DFT results

At the r²SCAN-D4//ωB97X-D3(BJ) level, gaseous TeCl(OSiMe3) (name: chloro(trimethylsiloxo)tellurium) (remark: not checked against measurements) shows a vertical ionization energy of 8.02 eV, an adiabatic ionization energy of 7.75 eV, a vertical electron affinity of 0.55 eV, an adiabatic electron affinity (EA_a) of 2.26 eV and an anion VDE of 3.25 eV.

According to ωB97M-V/SMD//B3LYP-D4, the SiH(GeH$_{3}$)$_{2}$-H + H$_{2}$SO$_{5}$ reaction (aqueous Si-H oxidation, cluster model of SiGe) (3 further explicit waters, etchant at 1 mol/L, its parts already together, one-step oxidation) (remark: this method missed its lab check) has an electronic energy change on forming the reactant complex from the isolated reactants of -20.3 kJ/mol and a product complex (PC) electronic energy relative to infinitely separated reactants of -458.4 kJ/mol.

According to HSE06 on r²SCAN geometries, an O atom (bonded to 2 Ga and 1 Zn at 1.83 to 2.05 Å) in gallium zinc oxide (amorphous, 1 Ga per 2 Zn) (defect-free, quenched sample 5) (remark: such values missed their lab check; a learned potential made the glass) has a ¹⁷O quadrupole coupling C_Q (eQV_zz/h) of 4.65 MHz.

At the r²SCAN molecular dynamics level, a PKA on the Ga sublattice of ordered In$_{0.5}$Ga$_{0.5}$As (CuAu-ordered zinc blende structure, bonded to 4 As, 144-atom cell at 0 K, kicked along [-0.41 -1 -0.02], 41° from pointing at a bonded neighbour, on a line that passes 1.3 Å from the As atom 4.7 Å ahead) shows a peak displacement of the struck atom (6.91 eV recoil) of 2.43 Å, a peak displacement of the struck atom (8.29 eV recoil) of 2.68 Å, a peak displacement of the struck atom (9.95 eV recoil) of 2.86 Å, a peak displacement of the struck atom (11.9 eV recoil) of 3.16 Å, a peak displacement of the struck atom (14.3 eV recoil) of 3.61 Å and a peak displacement of the struck atom (17.2 eV recoil) of 3.73 Å.